Calculated properties

| Compound | Space group | Case | Method | Average outward displacement of the defect's nearest neighbors [Å] | Greatest distance moved by any host atom [Å] |
|---|---|---|---|---|---|
| Sc3NiGa3Si2 | P31m | neutral Ga_{Si} center, periodic cell with 27 atoms | r2SCAN | 0.010 | 0.017 |
| Cu2Si | P-62m | neutral Cu vacancy (12-fold site), 27-atom cell | r2SCAN | -0.030 | 0.088 |
| TaWMoSe6 | Cm | neutral V_{Se} center (site 1 of 6), periodic cell with 27 atoms | r²SCAN+rVV10 | -0.077 | 0.172 |
| SrMgCu2 | P63/mmc | neutral Mg-on-Cu antisite, 32-atom cell | r2SCAN | 0.051 | 0.155 |